Simulation summary

Crystal & Symmetry & Case & Method & Remark & Result \\
\hline
Mg₄Zn₃O₇ & #44 & nitrogen-for-oxygen substitution (site 4 of 7), 7.14% N doping & PBEsol & - & net spin magnetic moment per cell 1 μ_B; max. atomic spin moment ms 0.390 μ_B \\
Y₂Sc₄InN₇ & #12 & neutral missing scandium atom (site 1 of 2), supercell size: 42 atoms & r2SCAN & doubtful: the moment doesn't fit the electron count, so bands are partly filled on this k-mesh & net spin magnetic moment per cell 2.336 μ_B; max. atomic spin moment ms 0.326 μ_B \\
disilicon dinitride oxide & #36 & manganese-for-silicon substitution, on 1 of 16 sublattice sites & r2SCAN+rVV10 & - & net spin magnetic moment per cell 3 μ_B; max. atomic spin moment ms 2.458 μ_B \\
magnesium iron hydride & #225 & neutral missing iron atom, supercell size: 36 atoms & LDA & doubtful: the moment doesn't fit the electron count, so bands are partly filled on this k-mesh & net spin magnetic moment per cell 0.875 μ_B; max. atomic spin moment ms 0.058 μ_B \\
ilmenite-type ZnGeO3 & R-3 & Pd substituting for Zn, 1 in 8 & PBEsol & - & net spin magnetic moment per cell 2 μ_B; max. atomic spin moment ms 1.241 μ_B \\
silica & #182 & bromine-for-oxygen substitution (site 1 of 2), on 1 of 24 sublattice sites & TASK & - & net spin magnetic moment per cell 1.002 μ_B; max. atomic spin moment ms 0.222 μ_B \\
BaV₃O₈ & #11 & fluorine-for-oxygen substitution (site 3 of 6), on 1 of 32 sublattice sites & r2SCAN & - & net spin magnetic moment per cell 5 μ_B; max. atomic spin moment ms 0.770 μ_B \\
In₈Te₄Se₃S & #156 & antimony-for-tellurium substitution (site 1 of 4), on 1 of 12 sublattice sites & r2SCAN+D3(BJ)-ATM & doubtful & net spin magnetic moment per cell 0.333 μ_B; max. atomic spin moment ms 0.047 μ_B \\
strontium metavanadate & #12 & yttrium-for-strontium substitution, on 1 of 6 sublattice sites & r2SCAN & - & net spin magnetic moment per cell 1 μ_B; max. atomic spin moment ms 0.173 μ_B \\
HfVF₆ & #225 & chromium-for-vanadium substitution, on 1 of 4 sublattice sites & PBEsol & - & net spin magnetic moment per cell 13 μ_B; max. atomic spin moment ms 3.345 μ_B \\
LiTl₂FeF₆ & #225 & neutral missing thallium atom, supercell size: 40 atoms & PBEsol+U & doubtful: the moment doesn't fit the electron count, so bands are partly filled on this k-mesh & net spin magnetic moment per cell 19.6 μ_B; max. atomic spin moment ms 4.242 μ_B \\
La₃Mn₂Sb₃O₁₄ & #166 & iron-for-manganese substitution (8-fold site), on 1 of 4 sublattice sites & r2SCAN & - & net spin magnetic moment per cell 19 μ_B; max. atomic spin moment ms 4.393 μ_B \\
CdZn₂O₃ & #6 & neutral missing cadmium atom (site 1 of 2), supercell size: 24 atoms & LDA & doubtful: the moment doesn't fit the electron count, so bands are partly filled on this k-mesh & net spin magnetic moment per cell 1.8 μ_B; max. atomic spin moment ms 0.326 μ_B \\
ZrSi₂O₆ & #15 & indium-for-silicon substitution, on 1 of 8 sublattice sites & LDA & - & net spin magnetic moment per cell 1 μ_B; max. atomic spin moment ms 0.234 μ_B \\
ordered InP₀.₄As₀.₆ & #8 & neutral missing indium atom (site 5 of 5), supercell size: 30 atoms & PBEsol & doubtful & net spin magnetic moment per cell 0.231 μ_B; max. atomic spin moment ms 0.044 μ_B \\
Ga₈TeSe₅S₂ & #156 & neutral sulfur on the gallium site (site 7 of 8), supercell size: 48 atoms & rVV10 & doubtful: the moment doesn't fit the electron count, so bands are partly filled on this k-mesh & net spin magnetic moment per cell 0.795 μ_B; max. atomic spin moment ms 0.189 μ_B \\
Mg₃Cd₃Se₄Te₂ & #156 & neutral magnesium on the selenium site (site 2 of 4), supercell size: 48 atoms & r2SCAN & doubtful: the moment doesn't fit the electron count, so bands are partly filled on this k-mesh & net spin magnetic moment per cell 0.667 μ_B; max. atomic spin moment ms 0.047 μ_B \\
Ba2SrTeO6 & R-3 & Na substituting for Ba, 1 in 8 & WC & - & net spin magnetic moment per cell 1 μ_B; max. atomic spin moment ms 0.049 μ_B \\
cesium hexachloroniobate(V) & #166 & tungsten-for-niobium substitution, on 1 of 4 sublattice sites & PBEsol+SOC & - & net spin magnetic moment per cell 0.989 μ_B; max. atomic spin moment ms 0.682 μ_B; largest absolute orbital contribution to an atom's magnetic moment 0.551 μ_B \\
SrCaSi & P31m & Ga substituting for Si (next to 6 Ca and 3 Sr), 1 in 9 & HSE06 & - & net spin magnetic moment per cell 1 μ_B; max. atomic spin moment ms 0.046 μ_B \\
Al₄B₃P₃As₄ & #160 & neutral missing arsenic atom (site 3 of 4), supercell size: 56 atoms & HSE06 & - & net spin magnetic moment per cell 1 μ_B; max. atomic spin moment ms 0.084 μ_B \\
VO₃ & #12 & chlorine-for-oxygen substitution (site 4 of 6), on 1 of 24 sublattice sites & rVV10 & - & net spin magnetic moment per cell 5 μ_B; max. atomic spin moment ms 0.638 μ_B \\
perovskite potassium vanadium trifluoride & #221 & neutral missing vanadium atom, supercell size: 40 atoms & r2SCAN+rVV10 & not the ground state & net spin magnetic moment per cell 19 μ_B; max. atomic spin moment ms 2.300 μ_B \\
tellurobismuthite (bismuth telluride) & - & tantalum-for-bismuth substitution, on 1 of 14 sublattice sites & r2SCAN & - & net spin magnetic moment per cell 2 μ_B; max. atomic spin moment ms 1.182 μ_B \\